Computed values

According to PET-OMAD-S (machine-learned potential), Ca₂ScPd₃ (P4/mmm, No. 123) has a bulk modulus of 69 GPa.

According to DFT (PBEsol), La2Rh2Au (Cmmm) has a bulk modulus of 91 GPa.

At the DFT (PBEsol) level, VW₂CN₂ (P-6m2, No. 187) shows a bulk modulus of 388 GPa.

According to Stillinger-Weber (force field), ordered Cd₀.₇₅Hg₀.₂₅Se₀.₅S₀.₅ (Amm2, No. 38) has a bulk modulus of 58 GPa.

At the rigid-ion Morse (force field) level, ZrGeO4 (P4/nbm) shows a bulk modulus of 262 GPa. Experiment gives ZrGeO4 (I41/a) a bulk modulus of 238 GPa.

According to DFT (r2SCAN), Zr₄CS (P2/m, No. 10) has a bulk modulus of 125 GPa.

According to DFT (PBEsol), Pd2NiAu (R-3m) has a bulk modulus of 195 GPa.

At the PET-MAD-S 1.6 (machine-learned potential) level, ordered Hf₃.₅Ti₀.₅Ru (P1, No. 1) shows a bulk modulus of 113 GPa.

According to DFT (PBEsol), Hf₅Zn (P4/mmm, No. 123) has a bulk modulus of 111 GPa.

According to DFT (PBEsol), SrZnGa₃ (Fmm2, No. 42) has a bulk modulus of 57 GPa.

At the DFT (PBEsol) level, Ru₅Co₂ (R-3m, No. 166) shows a bulk modulus of 299 GPa.

According to MACE-MPA-0 (machine-learned potential), Zr₂NiAu₃Al₂ (P3m1, No. 156) has a bulk modulus of 140 GPa.